According to DD-PBE0, O interstitial in amorphous In-Ga-Zn-O (In:Ga:Zn = 1:3:6) (at a site where it rests at charge 0 as a peroxide ion, with O bonded to Zn at 1.97 Å, In at 2.19 Å, and O bonded to Ga at 1.86 Å, Zn at 2.13 Å, Zn at 2.23 Å, Fermi level at the conduction band minimum, against ½O2) (remark: a learned potential made the glass; not checked against measurements, and a related check on crystals missed; a single hole may be bound too weakly; one site in one model; a lower form of another sort isn't counted) has a formation energy in charge state -1 of -0.81 eV. At the r2SCAN+rVV10//rev-vdW-DF2 level, CCHCHCHCHC adsorbed on Ru(10-15) (remark: the same calculation in rev-vdW-DF2 missed its lab check) shows a formation energy relative to CH4(g) and H2(g) of 4.88 eV. According to rev-vdW-DF2, CH2CH adsorbed on the Rh(111) surface precovered with 4.0 × 10^14 C atoms/cm² (1.01 nm² cell) (remark: this method missed its lab check on clean surfaces) has a formation energy relative to CH4(g) and H2(g) of 1.81 eV and an adsorption energy relative to that on the clean surface (positive = destabilized) of 0.27 eV. At the optB88-vdW//rev-vdW-DF2 level, MoBr adsorbed on Mo/N-terminated β-Mo2N(001) (remark: the same calculation in rev-vdW-DF2 missed its lab check) shows a formation energy with Mo(s), HBr(g) and H2(g) as reference states of -0.58 eV. At the HSE06 (relaxed in HSE06) level, N on O's site in amorphous In-Ga-Zn oxide (In:Ga:Zn = 5:1:6) (at an O site originally bonded to Ga at 1.83 Å, Zn at 1.90 Å, In at 2.20 Å, Fermi level at the conduction band minimum, against ½N2 and ½O2) (remark: a learned potential made the glass; not checked against measurements, and a related check on crystals missed; one site in one model) shows a formation energy in charge state +1 of 4.40 eV, a formation energy in charge state 0 of 4.35 eV and a formation energy in charge state -1 of 4.34 eV. According to DFT (r2SCAN), interstitial hydrogen close to the interface of SiO2 with the (001) face of silicon (model 2) (1.9 Å into the Si from interface 2, bonded to 2 Si at charge +1, bonded to 1 Si at charge -1, Fermi level at the VBM of Si, against H2 molecules) (remark: one site in one model; not checked against measurements) has a defect formation energy in charge state +1 of 0.49 eV, a defect formation energy in charge state 0 of 0.81 eV and a defect formation energy in charge state -1 of 1.39 eV. According to hybrid DFT (HSE06), H_i in the interfacial region of HfO2 on Si(001) (0.9 Å into the Si from interface 1, the upper (001) face of Si against HfO2, bonded to 1 O at charge +1, bonded to 1 Si at charge -1, Fermi level at the VBM of Si, against H2 molecules) (remark: one site in one model; not checked against measurements) has a defect formation energy in charge state 0 of 1.50 eV and a defect formation energy in charge state -1 of 1.31 eV. According to DD-PBE0, substitutional Cl at the O site in a-InGaZnO with In:Ga:Zn = 1:1:2 (at an O site originally bonded to In at 2.04 Å, Zn at 2.07 Å, Zn at 2.10 Å, In at 2.17 Å, Fermi level at the conduction band minimum, against ½Cl2 and ½O2) (remark: a learned potential made the glass; not checked against measurements; one site in one model; includes a lasting rearrangement of the glass) has a formation energy in charge state +1 of 1.21 eV and a formation energy in charge state -1 of 1.19 eV. According to r2SCAN+rVV10//rev-vdW-DF2, Si(CH3)2(CHCH2) adsorbed on Cu(111) (remark: the same calculation in rev-vdW-DF2 missed its lab check) has a formation energy referenced to gas-phase CH4, SiH4 and H2 of 2.05 eV. At the optB88-vdW//rev-vdW-DF2 level, CH2CH adsorbed on W(110) (remark: the same calculation in rev-vdW-DF2 missed its lab check) shows a formation energy relative to CH4(g) and H2(g) of 0.69 eV. According to HSE06 (relaxed in HSE06), substitutional F at the O site in a-InGaZnO with In:Ga:Zn = 1:2:1 (at an O site originally bonded to Ga at 1.82 Å, Ga at 1.85 Å, Ga at 2.09 Å, Fermi level at the conduction band minimum, against ½F2 and ½O2) (remark: a learned potential made the glass; not checked against measurements; one site in one model; the ion has left its site, so it's more like an interstitial near a neutral vacancy) has a formation energy in charge state -1 of -0.14 eV. According to HISS, one N atom replacing one O atom in amorphous In-Ga oxide (In:Ga atomic ratio 1:5) (at an O site originally bonded to Ga at 1.80 Å, Ga at 1.85 Å, Ga at 1.95 Å, Fermi level at the conduction band minimum, against ½N2 and ½O2) (remark: a learned potential made the glass; not checked against measurements, and a related check on crystals missed; one site in one model) has a formation energy in charge state +1 of 7.47 eV and a formation energy in charge state -1 of 3.75 eV. At the optB88-vdW//rev-vdW-DF2 level, adsorbed CHC on the silicon-terminated (210) surface of HfSi (indexed with b < c < a) (remark: the same calculation in rev-vdW-DF2 missed its lab check) shows a formation energy relative to CH4(g) and H2(g) of 2.89 eV. According to HSE06 (relaxed in HSE06), O interstitial in amorphous In-Ga-Zn-O (In:Ga:Zn = 3:1:2) (at a site where it rests at charge 0 as a peroxide ion, with O bonded to Zn at 2.02 Å, and O bonded to Zn at 1.93 Å, Ga at 1.98 Å, In at 2.39 Å, Fermi level at the conduction band minimum, against ½O2) (remark: a learned potential made the glass; not checked against measurements, and a related check on crystals missed; one site in one model) has a formation energy in charge state 0 of 1.39 eV, a formation energy in charge state -1 of 0.67 eV and a formation energy in charge state -2 of -0.31 eV. According to optB88-vdW//rev-vdW-DF2, SiClOC(CH3)(CHC(CH3)(O)) adsorbed at the Co/Si-terminated (100) face of CoSi (remark: the same calculation in rev-vdW-DF2 missed its lab check) has a formation energy relative to CH4(g), H2O(g), SiH4(g), HCl(g) and H2(g) of 1.70 eV. At the hybrid DFT (HSE06) level, an As vacancy near the interface of Al2O3 on cation-terminated In0.5Ga0.5As(001) (7.9 Å into the In0.5Ga0.5As from interface 2, the lower cation-terminated (001) face of In0.5Ga0.5As against Al2O3, at a site bonded to 2 Ga + 2 In, Fermi level at the VBM of In0.5Ga0.5As, against grey As) (remark: one site in one model; includes a wider rearrangement of the stack; not checked against measurements) shows a defect formation energy in charge state -2 of 4.73 eV. According to hybrid DFT (HSE06), O vacancy in the vicinity of the a-Al2O3/a-HfO2 interface (0.3 Å into the amorphous Al2O3 from interface 2, at a site bonded to 1 Al + 2 Hf, Fermi level at the VBM of amorphous HfO2, against O2 molecules) (remark: one site in one model; not checked against measurements) has a defect formation energy in charge state +1 of 2.86 eV and a defect formation energy in charge state 0 of 6.18 eV. According to HISS, O interstitial in amorphous In-Ga-Zn-O (In:Ga:Zn = 2:3:1) (at a site where it rests at charge 0 as a peroxide ion, with O bonded to Ga at 2.11 Å, In at 2.20 Å, In at 2.54 Å, and O bonded to Ga at 2.16 Å, In at 2.17 Å, In at 2.48 Å, Fermi level at the conduction band minimum, against ½O2) (remark: a learned potential made the glass; not checked against measurements, and a related check on crystals missed; one site in one model) has a formation energy in charge state 0 of 0.96 eV. At the RPBE//rev-vdW-DF2 level, Al(C2H5) adsorbed on Al-terminated γ-TiAl(110) (remark: the same calculation in rev-vdW-DF2 missed its lab check) shows a formation energy with Al(s), CH4(g) and H2(g) as reference states of 0.91 eV. According to r2SCAN+rVV10//rev-vdW-DF2, adsorbed ScBr on Al3Sc(111) (mixed Al/Sc termination, Al precoverage 13.8 nm⁻²) (1.16 nm² cell) (remark: the same calculation in rev-vdW-DF2 missed its lab check on clean surfaces) has a formation energy with Sc(s), HBr(g) and H2(g) as reference states of -2.05 eV and an adsorption energy relative to that on the clean surface (positive = destabilized) of 0.51 eV. According to r2SCAN+rVV10//rev-vdW-DF2, adsorbed SiCl on Co/Si-terminated CoSi2(110) (remark: the same calculation in rev-vdW-DF2 missed its lab check) has a formation energy referenced to gas-phase SiH4, HCl and H2 of -1.98 eV. At the optB88-vdW//rev-vdW-DF2 level, CHNH(ads) on Al3Ta(110) with Al termination (remark: the same calculation in rev-vdW-DF2 missed its lab check) shows a formation energy referenced to gas-phase CH4, NH3 and H2 of 1.32 eV. According to DD-PBE0, substitutional N at the O site in a-InGaZnO with In:Ga:Zn = 2:1:1 (at an O site originally bonded to Ga at 1.86 Å, Ga at 1.90 Å, In at 2.05 Å, Fermi level at the conduction band minimum, against ½N2 and ½O2) (remark: a learned potential made the glass; not checked against measurements, and a related check on crystals missed; a single hole may be bound too weakly; one site in one model) has a formation energy in charge state 0 of 4.37 eV. At the hybrid DFT (HSE06) level, a vacant O site near the interface of the Hf0.5Zr0.5O2/SiO2 stack on the (001) face of Si (2.3 Å into the amorphous SiO2 from interface 3, the second interface of SiO2 with Hf0.5Zr0.5O2, at a site bonded to 2 Si, Fermi level at the VBM of Si, against O2 molecules) (remark: one site in one model; includes a wider rearrangement of the stack; not converged with the cell's size; not checked against measurements) shows a defect formation energy in charge state +2 of 5.64 eV. According to hybrid DFT (HSE06), F on O's site in amorphous In-Zn oxide (In:Zn = 5:1) (at an O site originally bonded to Zn at 1.93 Å, In at 2.10 Å, In at 2.14 Å, Fermi level at the conduction band minimum, against ½F2 and ½O2) (remark: a learned potential made the glass; not checked against measurements; one site in one model) has a formation energy in charge state +1 of -2.12 eV. According to optB88-vdW//rev-vdW-DF2, MoH2(ads) on Mo(321) (remark: the same calculation in rev-vdW-DF2 missed its lab check) has a reaction energy for formation from Mo(s) and H2(g) of -0.77 eV. According to HISS, O interstitial in amorphous In-Ga-Zn-O (In:Ga:Zn = 4:2:3) (at a site where it rests at charge 0 as a peroxide ion, with O bonded to In at 2.12 Å, In at 2.20 Å, In at 2.55 Å, and O bonded to Zn at 1.94 Å, In at 2.18 Å, Ga at 2.23 Å, Fermi level at the conduction band minimum, against ½O2) (remark: a learned potential made the glass; not checked against measurements, and a related check on crystals missed; a single hole may be bound too weakly; one site in one model; includes a lasting rearrangement of the glass) has a formation energy in charge state -1 of 0.03 eV. At the DFT (r2SCAN) level, interstitial H near the interface of amorphous HfO2 on amorphous InGaZnO4 (6.8 Å into the amorphous InGaZnO4 from interface 1, bonded to 1 O at charge +1, bonded to 1 O at charge -1, Fermi level at the VBM of amorphous InGaZnO4, against H2 molecules) (remark: one site in one model; not checked against measurements) shows a defect formation energy in charge state +1 of -2.32 eV. According to r2SCAN+rVV10//rev-vdW-DF2, CH2C(C)OH(ads) on Ir(211) (remark: the same calculation in rev-vdW-DF2 missed its lab check) has a formation energy referenced to gas-phase CH4, H2O and H2 of 2.58 eV. According to DD-PBE0, interstitial F in a-InGaZnO4 cooled at a rate of 270 K ps⁻¹ (at a site where it rests at charge -1 as a fluoride ion, with F bonded to Zn at 2.09 Å, In at 2.17 Å, In at 2.23 Å, Fermi level at the conduction band minimum, against ½F2) (remark: a learned potential made the glass; not checked against measurements; one site in one model; includes a lasting rearrangement of the glass) has a formation energy in charge state -1 of -4.10 eV. At the RPBE//rev-vdW-DF2 level, CH2C(C)CH adsorbed on the Si-terminated (112) surface of tetragonal MoSi2 (remark: the same calculation in rev-vdW-DF2 missed its lab check; the surface itself rearranges) shows a formation energy relative to CH4(g) and H2(g) of 5.50 eV. At the r2SCAN+rVV10//rev-vdW-DF2 level, C2H5 on nitrogen-covered, Al-terminated θ-CuAl2(001) (N coverage 10.9 nm⁻²) (1.46 nm² cell) (remark: the same calculation in rev-vdW-DF2 missed its lab check on clean surfaces; the surface itself rearranges; may include a further rebuilding of the surface) shows a formation energy relative to CH4(g) and H2(g) of 1.28 eV and an adsorption energy relative to that on the clean surface (positive = destabilized) of 0.27 eV.